At the HSE06 hybrid DFT level, Au substituting for Cu (AuCu) (5-fold site) in Sr₂AgCu₃P₄ (#21) (substituted fraction x = 1/9) shows a density of states within about 0.4 eV of the Fermi level of 0.247 states/eV per atom.
At the r2SCAN meta-GGA level, Te substituting for Se (site 2 of 2) in W3ReS4Se4 (Pmm2) (1 in 8) shows a density of states within about 0.4 eV of the Fermi level of 0.182 states/eV per atom, a spin polarisation near the Fermi level of 10.85 %, a net spin moment of the cell of 0.938 μB and a largest spin moment on one atom of 0.351 μB.
At the r2SCAN+rVV10 level, Ta2W3Si10 (C2/m) shows a density of states within about 0.4 eV of the Fermi level of 0.219 states/eV per atom.
According to LAK, Li substituting for Cu (LiCu) (site 5 of 6) in CoCu₆Al₃ (#156) (Li doping level: 16.7%) has a density of states within about 0.4 eV of the Fermi level of 0.306 states/eV per atom, a spin polarisation near the Fermi level of -16.02 %, a net spin moment of the cell of 1.465 μB and a largest spin moment on one atom of 1.599 μB.